## ordered Hf0.5Zr0.5O2 (#4), tantalum in an interstitial position, atomically ordered alloy
DD-RSH-CAM results
remark: this charge state isn't settled
distance from the Ta atom to its nearest neighbour, O (charge +5): 1.89 Å
distance from the Ta atom to its nearest neighbour, O (charge +4): 1.92 Å
distance from the Ta atom to its nearest neighbour, O (charge +1): 2.10 Å

## tetragonal ZrO2, tantalum substituting for zirconium
HSE06 hybrid DFT results
remark: this charge state isn't settled
distance from the Ta atom to its nearest neighbour, O (charge -3): 2.05 Å
displacement of the Ta atom from the lattice site (charge -3): 0.52 Å

## tetragonal perovskite TiBaO3, tantalum in an interstitial position
HSE06 hybrid DFT results
remark: the perfect host is probably unstable at 0 K; the guest may have taken a host atom's site; this charge state isn't settled
distance from the Ta atom to its nearest neighbour, O (charge +5): 1.86 Å
distance from the Ta atom to its nearest neighbour, O (charge +4): 1.88 Å

## hexagonal La2O3, tantalum substituting for lanthanum
r2SCAN meta-GGA results
distance from the Ta atom to its nearest neighbour, O (charge -3): 1.97 Å
displacement of the Ta atom from the lattice site (charge -3): 0.46 Å
distance from the Ta atom to its nearest neighbour, O (charge -4): 1.98 Å
displacement of the Ta atom from the lattice site (charge -4): 0.47 Å

## trigonal NbLiO3, tantalum substituting for lithium
HSE06 hybrid DFT results
remark: this charge state isn't settled
distance from the Ta atom to its nearest neighbour, O (charge +4): 1.92 Å
displacement of the Ta atom from the lattice site (charge +4): 0.05 Å
distance from the Ta atom to its nearest neighbour, O (charge +3): 1.92 Å
displacement of the Ta atom from the lattice site (charge +3): 0.07 Å
distance from the Ta atom to its nearest neighbour, O (charge +2): 2.03 Å
displacement of the Ta atom from the lattice site (charge +2): 1.66 Å

## Al5Y3O12 garnet, tantalum substituting for aluminum, site 16a, first coordination shell 6 × O, average site–O distance 1.92 Å
DD-RSH-CAM results
distance from the Ta atom to its nearest neighbour, O (charge +2): 1.96 Å
displacement of the Ta atom from the lattice site (charge +2): 0.00 Å
distance from the Ta atom to its nearest neighbour, O (charge +1): 1.98 Å
displacement of the Ta atom from the lattice site (charge +1): 0.00 Å
distance from the Ta atom to its nearest neighbour, O (charge 0): 2.09 Å
displacement of the Ta atom from the lattice site (charge 0): 0.01 Å

## cubic TiSrO3 (#221), tantalum substituting for strontium
HSE06 hybrid DFT results
distance from the Ta atom to its nearest neighbour, O (charge +3): 1.96 Å
displacement of the Ta atom from the lattice site (charge +3): 0.61 Å

## TiZrPb2O6 (#160), tantalum substituting for zirconium
r2SCAN meta-GGA results
remark: this charge state isn't settled
distance from the Ta atom to its nearest neighbour, O (charge 0): 1.89 Å
displacement of the Ta atom from the lattice site (charge 0): 0.04 Å